| crystal | space group | system | observed | theory | result |
|---|---|---|---|---|---|
| CdSe (cadmium selenide) | No. 186 | - | CdSe (wurtzite, P63mc): density = 5.6738 g/cm³ (298 K, X-ray density) | PBEsol | density 5.614 g/cm³; mean distance to the nearest neighbour 2.639 Å; lattice constant a 4.311 Å; lattice constant c 28.15 Å; mean distance from the Se site to its 4 nearest neighbours 2.639 Å |
| SnTiS2Se2 | - | 2D sheet, on the lattice of HfSnS2Se2 | - | PBEsol | density of states within about 0.2 eV of the Fermi level 0.187 states/eV per atom |
| YNbO4 (yttrium niobate) | No. 115 | - | - | SCAN | hole mass (harmonic mean over directions) 1.384 m_e |
| AgYNa2Br6 | No. 225 | - | - | PW91 | hole mass (harmonic mean over directions) 0.650 m_e |